Hg(Sn) in tetragonal rutile SnO2 (charge -1, spin 1/2, about C2h symmetry, nucleus: Sn with 6 O at 2.03 to 2.08 Å, 3.72 Å from the atom with the most spin, mean of 2 alike) was studied in DFT-HSE06 (remark: rough, as it's sensitive to the k-mesh; the isotropic part lacks core polarization), where its a_iso(¹¹⁹Sn) equals 49.7 MHz and its anisotropic part (A∥ − a)/2 of the ¹¹⁹Sn hyperfine interaction equals -3.14 MHz.